At the r2SCAN level, hexagonal AlN (#186) (WZ, hydrostatic tensile loading) shows a length of the most stretched Al–N bond at 10% mean linear strain of 2.093 Å, a length of the most stretched Al–N bond at 12% mean linear strain of 2.134 Å, a length of the most stretched Al–N bond at 13% mean linear strain of 2.156 Å, a length of the most stretched Al–N bond at 13.5% mean linear strain of 2.192 Å and a length of the most stretched Al–N bond at 13.8% mean linear strain of 2.230 Å.